Relaxed structures from a DFT study of N on O's site near the interface of amorphous HfO2 on amorphous SiO2

They can include metastable forms and reference structures, such as a clean host or a free molecule. Learned potentials proposed many of the starting structures, and made any amorphous part.

A periodic cell (Hf40NO149Si35, net moment 1 μB), relaxed in r2SCAN:
225
Lattice="11 0 0 0 11 0 0 0 24.3671" pbc="T T T"
O 7.034 3.705 0.071
Si 7.986 2.384 0.186
Hf 8.04 7.365 0.16
Hf 3.321 10.774 0.218
O 1.208 3.275 0.563
O 0.818 8.743 0.597
O 7.011 1.273 0.923
Hf 4.334 7.61 0.9
O 9.302 2.809 1.08
Hf 10.595 4.617 1.156
O 6.247 8.021 1.224
O 1.647 0.282 1.272
O 9.039 8.725 1.409
Hf 10.822 10.423 1.402
O 8.716 5.838 1.496
Hf 7.258 10.097 1.481
O 3.987 0.909 1.864
O 3.458 9.298 1.866
O 8.999 0.157 1.982
Hf 2.234 2.118 2.069
O 0.647 5.878 2.285
O 4.153 3.392 2.514
O 3.439 6.719 2.47
Hf 5.649 1.969 2.688
O 0.151 1.389 2.906
O 5.834 10.808 2.925
O 7.37 3.026 2.973
O 0.192 9.149 3.017
Hf 9.23 1.892 3.111
O 9.812 4.129 3.231
Hf 7.899 4.982 3.216
Hf 1.62 7.641 3.21
O 7.533 9.141 3.302
O 1.502 3.466 3.405
Hf 9.328 8.289 3.417
Hf 3.724 10.47 3.493
O 5.976 5.511 3.629
Hf 4.006 5.101 3.67
O 2.542 1.023 3.919
Hf 0.381 4.995 4.335
O 8.344 6.671 4.337
O 8.17 0.601 4.365
O 10.914 7.109 4.409
O 2.75 8.772 4.449
O 5.352 1.704 4.62
O 2.187 5.989 4.583
Hf 6.669 10.105 4.849
Hf 1.115 1.979 4.995
O 9.994 2.328 5.171
O 4.68 10.191 5.214
O 3.873 3.891 5.311
O 9.266 9.099 5.317
O 7.643 4.427 5.449
O 6.143 8.177 5.441
O 4.476 6.294 5.566
O 0.283 0.164 5.687
Hf 6.54 6.227 5.704
O 1.27 3.881 5.821
O 10.176 5.304 6.038
Hf 9.199 0.339 6.077
Hf 4.115 8.379 6.117
Hf 9.829 7.309 6.227
Hf 4.446 2.204 6.325
O 2.423 1.648 6.612
Hf 9.084 3.619 6.581
Hf 2.752 5.166 6.578
O 7.295 10.647 6.699
O 8.044 6.804 7.062
O 0.464 8.047 7.132
O 8.374 1.833 7.152
Hf 0.826 10.089 7.241
O 2.776 9.733 7.322
O 3.142 7.037 7.431
O 4.886 0.568 7.522
O 5.919 2.887 7.571
O 9.799 10.319 7.765
O 3.424 3.699 7.926
O 5.076 8.757 7.88
O 0.005 3.054 8.011
O 1.257 5.511 8.022
O 5.826 5.782 8.049
Hf 6.765 0.981 8.224
Hf 1.836 2.258 8.502
O 8.786 4.24 8.499
O 0.893 0.471 8.703
Hf 1.672 7.413 8.793
Hf 7.78 6.045 8.949
Hf 4.014 10.345 8.928
Hf 5.116 4.001 9.204
Hf 10.825 4.642 9.231
O 9.777 6.507 9.231
Hf 4.892 7.376 9.321
O 3.341 1.287 9.499
O 8.436 1.125 9.64
O 3.176 8.508 9.643
O 0.416 8.945 9.587
O 6.081 10.453 9.595
Hf 10.084 10.805 9.736
O 6.929 7.61 9.802
O 3.744 5.847 9.914
O 5.987 2.209 10.034
O 6.853 4.641 10.192
O 1.422 3.547 10.271
O 1.022 6.279 10.479
Hf 7.99 2.927 10.553
O 9.042 9.274 10.65
O 9.866 3.706 10.887
Hf 10.389 7.678 10.883
N 3.914 3.637 11.023
Hf 7.037 9.356 10.995
O 10.804 0.902 11.16
O 3.867 10.547 11.247
O 5.108 8.303 11.291
Hf 4.205 1.618 11.404
Hf 2.556 5.154 11.485
Hf 0.304 2.612 11.881
O 8.953 6.63 11.883
Si 4.162 9.278 12.197
O 7.339 10.89 12.171
O 2.353 1.79 12.328
O 7.865 2.446 12.419
O 0.346 7.883 12.571
O 5.449 1.579 12.912
Si 7.02 1.202 13.044
O 1.041 4.357 12.97
O 3.505 5.946 13.023
O 7.252 8.206 12.978
O 2.905 8.691 13.023
Si 8.381 7.043 13.313
O 5.201 9.734 13.396
Si 1.834 1.407 13.844
O 0.323 1.946 13.781
O 7.699 5.845 14.15
Si 0.047 7.596 14.123
Si 6.165 8.683 14.15
O 1.907 10.839 14.058
O 9.646 4.155 14.271
O 9.442 7.784 14.298
Si 0.244 4.553 14.422
Si 4.336 6.058 14.397
O 5.373 7.323 14.447
Si 2.285 9.334 14.392
O 7.461 0.939 14.578
O 5.074 4.624 14.613
O 0.423 6.135 14.654
O 2.808 2.151 14.879
O 0.96 8.622 14.959
Si 8.404 4.763 15.142
O 7.049 9.407 15.294
O 3.392 9.296 15.568
O 7.229 3.808 15.755
O 0.711 3.886 15.817
O 3.479 6.298 15.77
Si 7.669 10.871 15.75
Si 5.612 3.911 15.974
O 4.955 2.453 16.264
O 9.215 10.907 16.264
Si 3.405 2.002 16.371
O 9.122 5.48 16.4
O 3.111 0.519 16.911
O 0.318 1.438 16.854
Si 3.366 9.945 17.046
O 6.832 0.297 17.058
Si 0.907 2.952 17.116
O 5.078 4.819 17.23
Si 4.221 6.21 17.218
O 2.512 2.932 17.357
O 5.351 7.346 17.449
Si 10.02 0.66 17.462
O 4.78 9.827 17.734
Si 8.958 5.732 17.978
O 2.364 9.099 17.988
O 9.16 1.813 18.245
Si 6.177 10.389 18.201
O 7.659 6.581 18.26
O 3.12 6.507 18.369
O 0.178 3.473 18.474
O 10.239 6.544 18.515
Si 6.464 7.544 18.608
O 7.035 9.061 18.558
O 10.395 10.586 18.62
O 8.731 4.344 18.763
Si 9.704 3.109 19.068
Si 2.607 7.901 19.062
O 5.971 0.286 19.507
O 1.229 7.613 19.787
Si 10.687 7.231 19.9
O 5.908 7.143 20.078
Si 9.893 10.204 20.118
O 3.654 8.41 20.207
O 9.868 8.594 20.234
O 8.417 10.774 20.43
Si 7.019 0.529 20.693
O 9.684 2.878 20.685
O 7.211 2.116 20.805
O 10.482 6.168 21.113
Si 4.724 7.575 21.098
O 10.896 10.888 21.197
Si 8.366 2.873 21.637
O 3.932 6.297 21.697
O 7.82 4.345 22.008
O 6.337 10.986 22.042
O 5.41 8.508 22.254
O 0.981 1.878 22.6
Si 0.418 0.339 22.651
O 5.204 4.241 22.654
Si 10.657 6.583 22.673
O 1.023 7.516 22.651
O 2.591 4.125 22.769
Si 3.875 5.155 22.865
O 8.547 2.062 23.048
Si 6.143 9.739 23.017
O 1.723 10.293 22.968
Si 6.689 4.647 23.144
O 9.415 7.456 23.153
Si 1.972 2.812 23.504
O 6.77 6.178 23.563
Si 1.589 8.691 23.57
O 10.766 5.333 23.707
O 3.191 8.626 23.846
O 7.514 9.35 23.789
O 10.442 0.043 23.875
O 3.107 1.805 24.081
O 3.928 5.929 24.275
O 5.276 10.271 24.3

A periodic cell (Hf40NO149Si35, charge +1), relaxed in r2SCAN:
225
Lattice="11 0 0 0 11 0 0 0 24.3671" pbc="T T T"
O 7.024 3.688 0.073
Hf 8.039 7.358 0.129
Si 7.979 2.37 0.176
Hf 3.307 10.755 0.233
O 0.773 8.721 0.548
O 1.189 3.265 0.572
O 7.014 1.258 0.937
Hf 4.328 7.593 0.901
O 9.296 2.8 1.07
Hf 10.599 4.625 1.14
O 6.241 8.016 1.209
O 1.63 0.247 1.29
O 9.041 8.713 1.392
Hf 10.809 10.375 1.362
O 8.716 5.84 1.488
Hf 7.256 10.075 1.47
O 3.979 0.877 1.882
O 3.419 9.259 1.906
O 9.009 0.133 1.986
Hf 2.22 2.091 2.063
O 0.657 5.869 2.286
O 4.182 3.369 2.512
O 3.452 6.691 2.484
Hf 5.656 1.939 2.68
O 0.172 1.429 2.917
O 5.826 10.762 2.928
O 7.368 3.013 2.982
O 0.209 9.122 3
Hf 9.236 1.883 3.082
O 9.815 4.123 3.221
Hf 7.901 4.971 3.197
Hf 1.654 7.639 3.233
O 7.532 9.097 3.288
O 1.553 3.473 3.406
Hf 9.342 8.263 3.393
Hf 3.726 10.445 3.519
O 5.973 5.496 3.647
Hf 4.006 5.063 3.66
O 2.553 1.004 3.94
O 8.153 0.584 4.35
Hf 0.392 4.983 4.319
O 8.351 6.652 4.33
O 10.925 7.097 4.403
O 2.758 8.742 4.518
O 5.338 1.645 4.616
O 2.198 5.972 4.603
Hf 6.68 10.068 4.822
Hf 1.115 1.976 4.983
O 9.995 2.301 5.151
O 4.689 10.152 5.247
O 3.909 3.863 5.332
O 9.262 9.092 5.295
O 7.639 4.41 5.448
O 6.15 8.161 5.486
O 4.459 6.3 5.586
O 0.292 0.146 5.661
Hf 6.541 6.197 5.697
O 1.284 3.86 5.814
Hf 9.221 0.321 6.028
O 10.178 5.285 6.016
Hf 9.836 7.295 6.201
Hf 4.153 8.354 6.185
Hf 4.42 2.129 6.304
O 2.409 1.6 6.638
Hf 9.089 3.599 6.552
Hf 2.771 5.146 6.562
O 7.307 10.602 6.693
O 8.053 6.813 7.041
O 8.388 1.802 7.117
O 0.467 8.085 7.089
Hf 0.839 10.121 7.239
O 2.759 9.607 7.437
O 5.947 2.803 7.533
O 4.867 0.511 7.555
O 3.293 6.917 7.625
O 9.818 10.353 7.763
O 3.436 3.683 7.934
O 1.239 5.558 7.941
O 0.027 3.044 7.988
O 5.876 5.721 7.979
O 5.087 8.728 7.988
Hf 6.793 0.892 8.15
Hf 1.848 2.246 8.549
O 8.811 4.258 8.452
O 0.911 0.466 8.731
Hf 1.642 7.453 8.736
Hf 7.841 6.088 8.934
Hf 5.216 4.036 9.037
Hf 4.024 10.308 9
Hf 10.854 4.658 9.162
O 9.826 6.552 9.164
Hf 4.837 7.279 9.377
O 3.37 1.301 9.525
O 8.379 1.154 9.611
O 0.424 8.987 9.585
O 6.082 10.52 9.661
Hf 10.088 10.827 9.73
O 6.882 7.601 9.771
O 3.161 8.386 9.751
O 6.912 4.666 10.123
O 4.022 5.449 10.142
O 5.868 2.385 10.152
O 1.332 3.569 10.263
O 1.079 6.287 10.421
Hf 8.01 2.965 10.513
O 9.053 9.261 10.594
O 9.798 3.855 10.866
Hf 10.418 7.674 10.853
Hf 7.054 9.329 11
O 10.78 1.03 11.105
O 5.106 8.314 11.279
O 3.861 10.574 11.268
Hf 4.394 1.609 11.375
Hf 2.538 5.13 11.625
O 8.918 6.658 11.795
Hf 0.164 2.745 11.874
N 3.363 3.244 12.028
Si 4.164 9.284 12.198
O 7.499 10.821 12.188
O 2.374 2.084 12.258
O 8.004 2.399 12.367
O 0.377 7.776 12.54
O 5.608 1.482 12.9
O 7.22 8.185 12.947
Si 7.179 1.153 13.033
O 0.97 4.459 13.005
O 2.881 8.714 12.982
O 3.482 6.051 13.085
Si 8.362 7.032 13.246
O 5.214 9.734 13.385
O 0.339 1.981 13.741
Si 1.862 1.543 13.837
O 2.048 10.97 13.8
O 7.684 5.834 14.081
Si 0.035 7.647 14.102
O 9.423 7.784 14.218
Si 6.189 8.704 14.157
O 9.659 4.223 14.296
Si 2.243 9.453 14.287
Si 0.236 4.664 14.493
Si 4.33 6.116 14.454
O 5.389 7.366 14.524
O 7.628 0.953 14.572
O 5.063 4.676 14.643
O 0.45 6.241 14.76
O 0.854 8.837 14.817
O 2.832 2.227 14.886
Si 8.383 4.812 15.138
O 7.121 9.435 15.254
O 3.291 9.381 15.497
Si 7.796 10.868 15.737
O 7.228 3.844 15.755
O 0.715 3.931 15.845
O 3.474 6.34 15.827
Si 5.613 3.944 15.988
O 9.347 10.876 16.232
O 4.981 2.47 16.266
Si 3.429 2.042 16.389
O 9.074 5.578 16.378
O 3.104 0.562 16.912
O 0.38 1.466 16.852
Si 3.398 9.986 16.986
O 7.008 0.299 17.072
Si 0.935 2.988 17.141
O 5.074 4.827 17.258
Si 4.204 6.211 17.278
O 2.543 2.989 17.362
Si 10.09 0.663 17.452
O 5.316 7.353 17.548
O 4.899 9.883 17.456
Si 8.954 5.759 17.974
O 2.481 9.121 17.987
Si 6.225 10.396 18.139
O 9.206 1.815 18.206
O 7.65 6.577 18.317
O 3.087 6.491 18.418
O 0.206 3.482 18.504
O 10.245 6.566 18.495
O 7.017 9.057 18.589
O 10.44 10.596 18.622
O 8.753 4.342 18.708
Si 6.46 7.54 18.673
Si 9.714 3.109 19.053
Si 2.626 7.922 19.075
O 5.937 0.279 19.445
O 1.21 7.714 19.757
Si 10.684 7.263 19.879
Si 9.881 10.214 20.102
O 5.931 7.138 20.152
O 3.673 8.408 20.228
O 9.831 8.604 20.22
O 8.402 10.8 20.374
Si 6.98 0.512 20.645
O 9.647 2.864 20.666
O 7.162 2.098 20.797
O 10.499 6.182 21.081
Si 4.718 7.558 21.136
O 10.872 10.886 21.198
Si 8.33 2.847 21.619
O 3.907 6.281 21.71
O 7.798 4.322 22.001
O 6.305 10.93 21.985
O 5.379 8.47 22.323
Si 0.412 0.338 22.64
O 0.98 1.873 22.595
Si 10.668 6.582 22.646
O 1.039 7.508 22.618
O 5.188 4.225 22.664
O 2.579 4.111 22.784
Si 3.862 5.139 22.874
O 8.518 2.038 23.035
Si 6.126 9.73 23.017
O 1.719 10.292 22.959
Si 6.677 4.627 23.142
O 9.419 7.447 23.132
Si 1.956 2.803 23.514
Si 1.581 8.686 23.544
O 6.769 6.157 23.564
O 10.775 5.337 23.691
O 7.507 9.352 23.784
O 10.434 0.052 23.866
O 3.175 8.628 23.87
O 3.078 1.796 24.126
O 3.92 5.915 24.286
O 5.271 10.284 24.302

A periodic cell (Hf40NO149Si35, charge +1), relaxed in r2SCAN:
225
Lattice="11 0 0 0 11 0 0 0 24.3671" pbc="T T T"
O 7.012 3.686 0.073
Hf 7.991 7.386 0.081
Si 7.981 2.371 0.158
Hf 3.231 10.743 0.259
O 0.75 8.636 0.483
O 1.131 3.294 0.561
O 7.026 1.243 0.914
Hf 4.293 7.589 0.918
O 9.295 2.818 1.046
Hf 10.562 4.678 1.116
O 6.208 8.047 1.23
Hf 10.749 10.25 1.231
O 1.501 0.257 1.314
O 8.677 5.799 1.329
O 9 8.7 1.41
Hf 7.267 10.109 1.498
O 3.916 0.869 1.873
O 3.367 9.27 1.894
O 9.08 0.175 1.976
Hf 2.196 2.142 2.052
O 0.56 5.95 2.314
O 4.162 3.332 2.422
O 3.359 6.711 2.482
Hf 5.639 1.936 2.642
O 7.362 2.987 2.914
O 5.794 10.809 2.907
O 0.229 1.724 3.018
Hf 7.786 4.968 2.993
O 0.174 9.117 2.972
Hf 9.256 1.941 3.078
O 9.755 4.197 3.194
Hf 1.612 7.657 3.257
O 7.575 9.257 3.345
O 1.746 3.689 3.383
O 5.849 5.474 3.451
Hf 9.317 8.304 3.463
Hf 3.657 10.48 3.512
Hf 3.834 4.99 3.575
O 2.543 1.079 3.929
O 8.202 6.663 4.094
Hf 0.32 5.044 4.332
O 8.207 0.655 4.367
O 10.854 7.125 4.503
O 2.701 8.818 4.509
O 5.428 1.715 4.618
O 2.135 6.042 4.634
Hf 6.634 10.234 4.849
Hf 1.113 2.073 4.972
O 9.944 2.453 5.201
O 4.634 10.264 5.231
O 3.895 3.93 5.313
O 7.462 4.444 5.291
Hf 6.508 6.325 5.416
O 6.125 8.293 5.381
O 9.255 9.04 5.392
O 4.47 6.368 5.54
O 0.256 0.279 5.643
O 1.244 3.92 5.825
O 10.09 5.306 6.032
Hf 9.187 0.456 6.108
Hf 4.133 8.43 6.146
Hf 4.51 2.245 6.306
Hf 8.856 3.728 6.44
Hf 9.834 7.338 6.358
O 2.479 1.657 6.58
Hf 2.777 5.226 6.555
O 7.293 10.752 6.707
O 7.936 6.728 6.942
O 0.506 8.158 7.129
O 8.386 1.923 7.199
Hf 0.862 10.188 7.163
O 2.786 9.728 7.357
O 4.892 0.632 7.543
O 3.242 7.032 7.53
O 5.938 2.954 7.621
O 9.841 10.387 7.755
O 3.438 3.756 7.939
O 1.226 5.629 7.907
O 5.104 8.806 7.893
O 5.751 5.786 8.216
Hf 6.769 1.046 8.26
O 0.201 3.061 8.277
O 8.854 4.337 8.415
Hf 1.971 2.223 8.462
O 0.953 0.458 8.693
Hf 1.674 7.513 8.747
Hf 7.724 6.087 8.897
O 9.77 6.692 9.017
Hf 4.056 10.361 8.959
Hf 10.789 4.777 9.103
Hf 5.071 4.058 9.279
Hf 4.898 7.405 9.343
O 3.377 1.248 9.539
O 6.116 10.517 9.59
O 8.431 1.183 9.667
O 3.173 8.537 9.683
O 0.426 8.988 9.654
Hf 10.144 10.826 9.737
O 6.942 7.685 9.752
O 3.886 5.855 10.148
O 5.894 2.332 10.166
O 6.948 4.639 10.179
O 0.998 6.238 10.356
O 1.933 3.449 10.464
Hf 8.111 2.988 10.581
O 9.081 9.32 10.694
O 10.058 3.755 10.817
Hf 10.38 7.673 10.84
N 3.387 3.567 10.953
Hf 7.062 9.403 10.993
O 10.814 0.965 11.154
O 5.132 8.368 11.296
O 3.97 10.616 11.295
Hf 4.205 1.654 11.452
Hf 2.532 5.362 11.625
O 8.87 6.598 11.682
Hf 0.448 2.615 11.913
Si 4.201 9.328 12.238
O 7.291 10.928 12.185
O 2.349 1.675 12.429
O 7.929 2.471 12.421
O 0.451 7.512 12.502
O 7.247 8.168 12.918
O 5.474 1.689 12.951
O 1.067 4.389 13.023
O 2.856 8.816 12.963
Si 7.034 1.259 13.062
O 3.521 6.058 13.167
Si 8.345 6.951 13.156
O 5.218 9.708 13.471
O 0.333 2.049 13.827
Si 1.795 1.37 13.948
O 7.693 5.721 13.961
Si 0.063 7.42 14.068
O 9.457 7.653 14.102
Si 6.244 8.671 14.161
O 1.658 10.814 14.174
O 9.666 4.126 14.404
Si 2.195 9.332 14.37
Si 0.272 4.468 14.515
Si 4.395 6.093 14.524
O 7.497 0.969 14.584
O 5.482 7.317 14.553
O 5.068 4.621 14.675
O 0.422 6.048 14.796
O 0.906 8.524 14.858
O 2.834 2.036 14.958
Si 8.369 4.796 15.127
O 7.203 9.404 15.227
O 3.316 9.292 15.515
O 7.246 3.796 15.747
Si 7.794 10.868 15.71
O 0.775 3.819 15.905
O 3.579 6.33 15.914
Si 5.638 3.858 16.001
O 9.361 10.918 16.145
O 5.033 2.372 16.243
O 8.881 5.732 16.347
Si 3.494 1.922 16.431
O 0.46 1.359 16.882
O 3.25 0.453 17.02
Si 3.472 9.869 17.009
O 7.027 0.215 17.081
Si 1.021 2.875 17.192
O 5.097 4.692 17.299
Si 4.328 6.129 17.349
Si 10.124 0.592 17.416
O 2.627 2.877 17.412
O 4.98 9.668 17.45
O 5.542 7.167 17.58
Si 8.996 5.733 17.955
O 2.526 9.038 18.009
Si 6.276 10.272 18.134
O 9.267 1.722 18.225
O 10.345 6.485 18.421
O 8.86 4.237 18.516
O 3.245 6.456 18.505
O 10.414 10.464 18.543
O 0.305 3.349 18.568
O 7.121 8.974 18.608
O 7.811 6.492 18.678
Si 6.574 7.46 18.783
Si 9.775 3.037 19.032
Si 2.678 7.865 19.117
O 5.956 0.164 19.43
Si 10.716 7.189 19.828
O 1.254 7.6 19.751
Si 9.897 10.144 20.05
O 5.926 7.15 20.231
O 9.875 8.536 20.183
O 3.661 8.413 20.299
O 8.429 10.738 20.38
Si 7.001 0.454 20.618
O 9.627 2.886 20.65
O 7.174 2.045 20.741
O 10.469 6.132 21.045
O 10.919 10.857 21.103
Si 4.708 7.562 21.2
Si 8.3 2.834 21.584
O 3.892 6.282 21.763
O 7.732 4.296 21.969
O 6.312 10.924 21.972
O 5.369 8.471 22.385
O 1.005 7.514 22.531
Si 0.396 0.305 22.571
O 0.938 1.852 22.586
Si 10.635 6.582 22.596
O 5.148 4.199 22.695
O 2.543 4.102 22.789
Si 3.829 5.123 22.908
O 1.706 10.274 22.945
O 8.498 2.043 23.011
Si 6.086 9.768 23.038
Si 6.643 4.615 23.136
O 9.383 7.449 23.091
Si 1.893 2.802 23.514
O 6.73 6.153 23.547
Si 1.577 8.65 23.485
O 10.78 5.365 23.663
O 7.469 9.399 23.817
O 10.377 10.964 23.752
O 3.154 8.595 23.86
O 2.997 1.798 24.162
O 3.893 5.888 24.329
O 5.191 10.343 24.275

A periodic cell (Hf40NO149Si35, charge +1), relaxed in r2SCAN:
225
Lattice="11 0 0 0 11 0 0 0 24.3671" pbc="T T T"
O 3.847 5.855 0.009
O 7.016 3.653 0.1
Hf 7.971 7.377 0.121
Si 8.008 2.35 0.156
Hf 3.216 10.721 0.26
O 0.741 8.598 0.52
O 1.099 3.298 0.597
O 7.053 1.208 0.889
Hf 4.286 7.576 0.931
O 9.314 2.808 1.05
Hf 10.539 4.695 1.15
O 8.663 5.764 1.312
O 6.197 8.069 1.258
Hf 10.746 10.203 1.281
O 1.484 0.224 1.372
O 8.999 8.668 1.47
Hf 7.323 10.104 1.535
O 3.914 0.853 1.866
O 3.428 9.28 1.873
O 9.107 0.183 2.021
Hf 2.188 2.13 2.06
O 4.14 3.307 2.368
O 0.51 5.966 2.392
O 3.323 6.719 2.493
Hf 5.646 1.92 2.57
O 7.37 2.95 2.884
O 5.842 10.823 2.885
Hf 7.728 4.939 2.965
O 0.17 9.081 3.042
O 0.248 1.756 3.064
Hf 9.277 1.961 3.116
O 9.736 4.204 3.221
Hf 1.6 7.62 3.326
O 1.773 3.716 3.399
O 5.795 5.47 3.381
O 7.644 9.306 3.414
Hf 3.78 4.944 3.517
Hf 3.669 10.485 3.504
Hf 9.339 8.284 3.593
O 2.573 1.102 3.946
O 8.17 6.654 4.023
O 8.273 0.683 4.434
Hf 0.274 5.044 4.418
O 2.734 8.829 4.495
O 5.468 1.743 4.563
O 2.141 6.036 4.659
O 10.848 7.091 4.661
Hf 6.675 10.292 4.87
Hf 1.14 2.107 4.992
O 7.417 4.449 5.191
O 4.68 10.305 5.191
O 9.952 2.528 5.253
O 3.924 3.982 5.29
Hf 6.528 6.384 5.361
O 6.16 8.346 5.372
O 9.262 8.967 5.546
O 4.524 6.404 5.637
O 0.293 0.311 5.662
O 1.268 3.946 5.859
Hf 4.169 8.486 6.148
Hf 9.254 0.479 6.18
Hf 4.556 2.288 6.23
O 10.06 5.275 6.206
Hf 8.724 3.758 6.449
O 2.537 1.715 6.573
Hf 2.822 5.295 6.57
Hf 9.833 7.325 6.616
O 7.373 10.74 6.744
O 7.803 6.606 7
Hf 0.99 10.199 7.143
O 2.93 9.914 7.152
O 8.443 1.935 7.26
O 0.566 8.218 7.264
O 4.976 0.714 7.474
O 6.031 2.999 7.548
O 3.213 7.134 7.544
O 9.981 10.467 7.839
O 3.487 3.801 7.922
O 1.239 5.649 7.884
O 5.118 8.861 7.901
Hf 6.83 1.042 8.273
O 0.253 2.99 8.366
Hf 2.058 2.263 8.462
O 8.756 4.316 8.458
O 5.579 5.789 8.54
O 1.215 0.367 8.758
O 9.682 6.809 8.839
Hf 10.718 4.779 8.943
Hf 1.709 7.439 8.931
Hf 4.044 10.506 8.875
Hf 7.655 6.11 9.069
Hf 5.168 3.896 9.225
Hf 4.766 7.528 9.352
O 3.095 8.857 9.548
O 6.1 10.554 9.549
O 3.557 1.454 9.559
O 8.521 1.087 9.706
O 6.829 7.769 9.729
Hf 10.249 10.761 9.82
O 0.425 8.876 9.894
O 6.058 2.238 10.119
O 3.186 6.433 10.149
O 6.93 4.554 10.243
O 0.645 6.074 10.297
O 2.082 3.562 10.488
Hf 8.179 2.928 10.559
O 9.059 9.289 10.699
O 10.104 3.732 10.751
Hf 10.353 7.58 10.943
Hf 7.04 9.463 10.93
N 3.555 3.797 10.969
O 10.942 0.966 11.2
O 8.613 6.425 11.293
O 5.042 8.457 11.29
O 4.052 10.777 11.381
Hf 4.252 1.786 11.535
Hf 2.349 5.536 11.715
Hf 0.546 2.7 11.794
O 7.256 10.915 12.217
Si 4.2 9.448 12.277
O 8.047 2.428 12.412
O 0.91 7.153 12.377
O 2.409 1.776 12.515
Si 8.278 6.836 12.826
O 7.213 8.086 12.803
O 2.796 9.03 12.945
O 5.571 1.801 12.981
O 1.007 4.425 12.973
Si 7.104 1.271 13.076
O 3.505 6.17 13.198
O 9.689 7.6 13.227
O 5.23 9.659 13.545
Si 0.206 7.221 13.84
O 0.39 2.329 13.874
O 7.83 5.721 13.864
Si 1.753 1.431 13.988
Si 6.312 8.617 14.126
O 1.333 10.895 14.087
Si 2.018 9.461 14.308
O 9.579 3.95 14.521
Si 0.202 4.235 14.486
Si 4.38 6.138 14.543
O 7.574 0.952 14.59
O 5.573 7.271 14.601
O 4.973 4.628 14.683
O 0.174 5.91 14.712
O 0.815 8.451 14.657
O 2.83 1.859 15.072
Si 8.358 4.807 15.129
O 7.383 9.337 15.102
O 3.067 9.518 15.51
O 7.176 3.878 15.734
Si 7.915 10.806 15.657
O 3.562 6.418 15.928
O 0.802 3.857 15.951
Si 5.577 3.884 16.003
O 9.482 10.889 16.098
O 5.029 2.381 16.273
O 8.817 5.823 16.307
Si 3.509 1.901 16.544
O 0.512 1.376 16.89
O 7.168 0.092 17.048
Si 3.48 9.906 17.013
Si 1.039 2.901 17.229
O 5.051 9.673 17.171
O 3.317 0.484 17.266
O 5.03 4.712 17.298
Si 10.175 0.591 17.399
Si 4.246 6.134 17.381
O 2.643 2.919 17.454
O 5.423 7.181 17.705
Si 8.961 5.759 17.919
O 2.641 9.005 18.037
Si 6.274 10.223 18.045
O 9.278 1.721 18.161
O 8.867 4.233 18.4
O 10.294 6.517 18.42
O 3.134 6.393 18.527
O 10.469 10.483 18.547
O 0.299 3.343 18.602
O 7.747 6.449 18.666
O 7.03 8.933 18.665
Si 6.517 7.414 18.858
Si 9.745 3.038 18.989
Si 2.666 7.834 19.153
O 5.924 0.178 19.296
O 1.205 7.668 19.741
Si 10.675 7.215 19.83
Si 9.883 10.164 20.033
O 9.819 8.556 20.168
O 5.934 7.076 20.325
O 3.664 8.338 20.341
O 8.413 10.789 20.256
Si 6.952 0.422 20.522
O 9.526 2.892 20.596
O 7.083 2.007 20.759
O 10.44 6.154 21.046
O 10.859 10.849 21.144
Si 4.696 7.496 21.269
Si 8.227 2.811 21.568
O 3.859 6.223 21.806
O 6.302 10.761 21.83
O 7.659 4.27 21.973
O 0.963 7.524 22.535
O 5.351 8.386 22.47
Si 0.345 0.282 22.615
O 0.872 1.835 22.628
Si 10.601 6.583 22.609
O 2.498 4.072 22.813
O 5.11 4.156 22.771
O 8.494 2.036 22.994
Si 3.789 5.079 22.963
Si 6.073 9.737 23.021
O 1.666 10.258 22.976
O 9.34 7.44 23.103
Si 6.612 4.589 23.178
Si 1.835 2.787 23.547
Si 1.551 8.631 23.512
O 6.702 6.122 23.606
O 10.769 5.375 23.684
O 7.443 9.405 23.844
O 10.343 10.925 23.805
O 3.128 8.569 23.872
O 2.936 1.784 24.197
O 5.135 10.411 24.158
